DFT results

| Compound | Space group | Functional | Formation energy [eV/atom] |
|---|---|---|---|
| Pr₂PdGa₁₂ | No. 125 | DFT-r2SCAN | -0.5 |
| Sr₂FeGa₃ | No. 194 | DFT-r2SCAN | -0.3 |
| Sr₂Ir₃ZnSn₄ | No. 115 | DFT-r2SCAN | -0.5 |
| YRuPdGe2 | I-4m2 | DFT-r2SCAN | -0.7 |
| ScCu₂Zn₂Ga₂ | No. 12 | DFT-r2SCAN | -0.2 |
| Ba₃Al₂Sb₄ | No. 62 | r²SCAN+rVV10 | -0.9 |
| Y₂MgIr₅B₂ | No. 127 | DFT-r2SCAN | -0.8 |
| MnNiPd₃ | No. 63 | DFT-r2SCAN | -0.2 |
| Hf₆RhIr₅ | No. 12 | DFT-r2SCAN | -1.0 |
| Ti₄GeSbN₂ | No. 187 | DFT-r2SCAN | -1.2 |
| Sr₂Ag₇In₁₂ | No. 174 | DFT-r2SCAN | -0.2 |
| AcPdTeO₆ | No. 163 | DFT-r2SCAN | -1.7 |
| Eu₂SnBr₆ | No. 166 | r²SCAN+rVV10 | -1.8 |
| YMg₄In₂ | No. 136 | DFT-r2SCAN | -0.2 |
| Ni₄Rh₂Pt₃ | No. 12 | DFT-r2SCAN | 0.0 |
| Ba₄RhAuCl₂ | No. 10 | r²SCAN+rVV10 | -1.4 |
| HfMn12 | C2 | DFT-r2SCAN | 0.0 |
| Sr₂Sn(OH)₈ | No. 14 | r²SCAN+rVV10 | -1.7 |
| Ta₄Nb₂Fe₇ | No. 166 | DFT-r2SCAN | -0.1 |
| Tl6CoCl8 | R-3m | r²SCAN+U+rVV10 | -1.1 |
| BaLa₂TeO₇ | No. 14 | DFT-r2SCAN | -2.9 |
| HgGa2Se2S2 | C2 | r²SCAN+rVV10 | -0.6 |
| CoTaTe₄ | No. 31 | r²SCAN+rVV10 | -0.3 |
| Cs₂U₄Nb₄O₂₃ | No. 8 | DFT-r2SCAN | -3.1 |